First-principles data

| crystal | space group | functional | remark | net magnetic moment [μB per atom] |
|---|---|---|---|---|
| NaAgCuAuS2 | P2/m | r2SCAN meta-GGA | - | 0.00 |
| FeScTaO5 | P2_1 | r²SCAN+U | - | 0.00 |
| Re(NH3)2O(OH)2·2H2O | C2 | HSE06+D3 | the magnetic order is undecided | 0.00 |
| ScRhCu2 | Pma2 | r2SCAN meta-GGA | - | 0.00 |
| Li6ZnV3O3H6F23 | R3 | HSE06 hybrid DFT | - | 0.00 |
| CuInSn2SiN4 | Cc | r²SCAN+rVV10 | - | 0.00 |
| Ga5TiO4 | P2_1/c | r2SCAN meta-GGA | - | 0.00 |
| BaLaNbO5 | Pna2_1 | r2SCAN meta-GGA | - | 0.00 |
| Ca4Be2As2S3 | P-3m1 | r²SCAN+rVV10 | - | 0.00 |
| Mn2NF | P-3m1 | r2SCAN meta-GGA | - | 0.09 |
| CoRh3O6 | C2/m | r²SCAN+U | - | 0.40 |
| Ti6IrCu | Pmna | r2SCAN meta-GGA | the magnetic order is undecided | 0.14 |
| InSe | I4/m | r²SCAN+rVV10 | - | 0.00 |
| NiAl3O6 | R3 | r2SCAN meta-GGA | - | 0.10 |
| IrO2 | Pnma | r2SCAN meta-GGA | - | 0.00 |
| SrMgZr3CN4 | R3m | r2SCAN meta-GGA | - | 0.00 |
| MnFe5B3 | C222 | r2SCAN meta-GGA | - | 1.61 |
| SrCa2LaLuFe2Nb2As2N6S | I4mm | r2SCAN meta-GGA | - | 0.00 |
| HfW4O12 | P-1 | HSE06 hybrid DFT | - | 0.00 |
| InGeSb | I4/mmm | r²SCAN+rVV10 | - | 0.00 |
| V5Sn2Sb | I4/mcm | r2SCAN meta-GGA | - | 0.00 |
| ZnGe2MoO8 | P2 | r2SCAN meta-GGA | - | 0.00 |
| SrSb2B2O7 | R32 | r2SCAN meta-GGA | - | 0.00 |
| MnFe3ScIn3O12 | Pmma | r²SCAN+U+rVV10 | - | 0.00 |